Computed values

tetragonal Cs2SSb2Sc2 in I4/mmm was studied in r2SCAN+rVV10, where its Sc–S nearest-neighbor distance equals 2.47 Å, its Sc–Sb nearest-neighbor distance equals 3.11 Å and its Cs–S nearest-neighbor distance equals 3.50 Å.
Within DFT-r2SCAN, V_{Ba}^× in orthorhombic barium carbonate in Pnma (Ba-rich) is found to have an energy of formation of 10.65 eV.